DFT results

| compound | symmetry | system | functional | remark | result |
|---|---|---|---|---|---|
| monoclinic hafnium dioxide | - | C–Sr defect pair (C(O)–Sr(Hf)), charge +2, at a 3-fold site of O, C1 symmetry, local vibrational mode: the highest of 3, mainly a stretch of O-C | RPBE at r2SCAN's lattice | its lab check passed, but had no case like this | harmonic vibrational frequency 1291 cm-1 |
| HfZrO4 | Pc | Ta on Hf's site next to interstitial H, polar orthorhombic phase, Hf and Zr in alternate (001) planes, charge 0, C1 symmetry, local vibrational mode: the highest of 3, mainly a stretch of Ta-H | DFT (r2SCAN) | - | harmonic vibrational frequency 1781 cm-1; wavenumber ν̃ in the harmonic approximation for ²H on the defect's H site 1268 cm-1 |
| H/Si(001)-(2×1) (fully covered apart from the reacting sites) | - | band of the wag of SiH2 bonded to two Si (mixed with the bend of SiH bonded to Cl and two Si; one mode per cell) at the reacting site before the step Cl* + H* → HCl(g) (with both atoms from the first of two neighbouring top atoms that aren't dimerised (SiH-Cl and SiH-H); each site atom also has an outer H), 2.4 nm² supercell | r2SCAN+rVV10 | - | harmonic frequency 656 cm-1; harmonic wavenumber with deuterium substituted for hydrogen 497 cm-1 |
| quartz (silicon dioxide) | #154 | Sn–H defect pair (Sn(Si)–H(i)), charge +1, C1 symmetry, local vibrational mode: the highest of 2, mainly a stretch of O-H | DFT (r2SCAN) | rough, as the stretch pulls hard on its neighbours | harmonic vibrational frequency 3316 cm-1; wavenumber ν̃ in the harmonic approximation for ²H on the defect's H site 2417 cm-1; harmonic frequency ω with an O atom 0.99 Å away from the defect's H labeled as ¹⁸O instead of ¹⁶O 3305 cm-1 |
| (0001)-oriented β-Si3N4 with 6.0 NH2 and 6.0 NH surface species per nm² | - | loss peak (mostly the bend of NH bonded to two Si) in the infrared difference spectrum (after less before, reacting groups only, field normal to the surface, 20 cm-1 line width) of the step N-H* + Si(nPr)Cl3 → N-Si(nPr)Cl2* + HCl, 1.5 nm² supercell | r2SCAN+rVV10 | such values missed their lab check in r2SCAN+rVV10; the product may have lower forms | harmonic frequency 1220 cm-1 |
| 4H-SiC(0001), with one H on each top Si atom | - | loss peak (mostly the Si-H stretch of SiH bonded to three C) in the infrared difference spectrum (after less before, reacting groups only, field normal to the surface, 20 cm-1 line width) of the step Si-H* + MoO2Cl2 → Si-MoO2Cl* + HCl, 1.0 nm² cell | r2SCAN+rVV10 | the product may have lower forms | harmonic frequency 2189 cm-1 |
| zinc-blende GaAs | F-43m | N on As's site next to interstitial H, charge +1, C3v symmetry, local vibrational mode: the 3rd highest of 4, 2-fold degenerate | PBEsol at r2SCAN's lattice | - | harmonic vibrational frequency (64-site supercell, single k-point) 423 cm-1 |
| otherwise H-terminated Ge(110) | - | band of the bend of GeH bonded to three Ge (2 modes per cell) at the reacting site before the step GeH4(g) → GeH3* + H* (at two bonded surface atoms (bare Ge and bare Ge)), 1.4 nm² supercell | DFT-PBEsol | - | intensity-weighted mean harmonic frequency 545 cm-1 |
| H-passivated Si0.5Ge0.5(100)-2×1 surface with one H atom per dimer atom | - | band of the antisymmetric deformation of CH3 bonded to Si (6 modes per cell) at the reacting site after the step Si-H* + SiMe3(NMe2) → Si-SiMe3* + HNMe2, 1.2 nm² supercell | r2SCAN+rVV10 | one random arrangement of the alloy; the product may have lower forms | intensity-weighted mean harmonic frequency 1439 cm-1; harmonic wavenumber with deuterium substituted for hydrogen 1039 cm-1 |
| surface-hydroxylated α-Al2O3(0001) with bridge-bonded OH at an areal density of 15.3 nm⁻² | - | band of the bend of OH bonded to two Al (the 2nd highest in wavenumber of 3 such; 2 modes per cell) at the reacting site before the step O-H* + O-HfCl3* → (O)2HfCl2* + HCl (earlier: HfCl4 binds at O-H and loses Cl as HCl), 1.4 nm² supercell | rev-vdW-DF2 | such values missed their lab check in r2SCAN+rVV10 | intensity-weighted mean harmonic frequency 838 cm-1 |
| gallium(III) nitride | - | interstitial F atom, charge -1, C3v symmetry, local vibrational mode: the highest of 4 found about its light atoms, mostly of atoms other than the defect's F | RPBE at r2SCAN's lattice | further local modes may be missing | harmonic vibrational frequency 802 cm-1 |
| bixbyite In2O3 | Ia-3 | C on O's site next to N on O's site, charge +3, C1 symmetry, local vibrational mode: the 6th highest of 7 | DFT (r2SCAN) | its lab check passed, but had no case like this | harmonic vibrational frequency 703 cm-1; harmonic wavenumber after ¹⁴N → ¹⁵N isotopic substitution at the defect N atom 697 cm-1; vibrational frequency in the harmonic approximation with the defect's C labelled as ¹³C rather than ¹²C 700 cm-1 |